Calculated properties

- CoRhAs2P2 (Pc): MACE-MPA-0 (machine-learned potential) V/N 15.5 Å3/atom
- ordered Cd0.4Zn0.6Te (R3m, no. 160), neutral cadmium vacancy (site 1 of 2), 40-atom cell, from the pure elements: DFT (PBEsol) formation enthalpy 2.06 eV
- InAu2SnBi(010) (C2/m, no. 12), 4.4 Å film: hybrid DFT (HSE06) workfunction 4.04 eV
- ZrIn6 (Fm-3m): r2SCAN+rVV10 DOS within ~0.4 eV of EF 0.507 states/eV per atom
- MoSi2-type Au2Al (I4/mmm), Ge substituting for Al, 1 in 16: rev-vdW-DF2 DOS within ~0.4 eV of EF 0.249 states/eV per atom
- ordered Zr0.5Ti0.5TaSi4 (C2, no. 5), vanadium at the tantalum position, 1 in 6: DFT (r2SCAN) lattice constant a 3.567 angstrom, b-axis lattice constant 14.06 angstrom, unit cell dimension c 7.183 angstrom, average bond length at the dopant site (10 nearest neighbors) 2.656 angstrom, atomic volume change ΔΩ/Ω0 -0.928 %
- SeO2 (P2_12_12_1, no. 19), phosphorus at the oxygen position (1-fold site), 1 in 16: rVV10 calculated widest band gap in the vicinity of the Fermi level 0.961 eV, calculated E_LUMO − E_HOMO 0.961 eV
- Sc3Cu2Zn (P-3m1, no. 164): DFT (PBEsol) DOS within ~0.4 eV of EF 0.878 states/eV per atom
- FeGa2Al6(10-10) (P-62m, no. 189), 18.2 Å film: DFT (LDA) DOS within ~0.2 eV of EF 0.350 states/eV per atom, degree of spin polarisation around EF 3.89 %, maximum local spin moment 0.470 μB
- Sc2AgGa (P4/mmm), (110) surface, 7.0 Å film: DFT (r2SCAN) E_surf 1.28 J m-2
- Hf2Mo3Si4(100) (P2_1/c, no. 14), 12.5 Å film: HISS calculated band gap Eg 0.00 eV
- Sc2GeSe(10-10) (R-3m, no. 166), 4.4 Å film: DFT (LDA) DOS within ~0.2 eV of EF 0.752 states/eV per atom
- In2Sn2BiSb (P-4m2, no. 115): DFT (PBEsol) InSnBi–InSnSb mixing energy (F-43m endmembers as reference) -1.066 meV/atom
- ZrRuAl(100) (Cmcm, no. 63), 4.1 Å film: hybrid DFT (HSE06) workfunction 4.42 eV
- Hf3TaAl2C2 (P3m1, no. 156), zirconium at the hafnium position (site 2 of 3), 1 in 12: hybrid DFT (HSE06) substitutional energy 0.01 eV
- Fe2Pt5Pd5 (C2/m), neutral Pd vacancy (next to 2 Fe, 4 Pd and 6 Pt), 36-atom cell: DFT (r2SCAN) average nearest-neighbor outward relaxation at the defect site -0.047 angstrom, maximum host-atom displacement 0.084 angstrom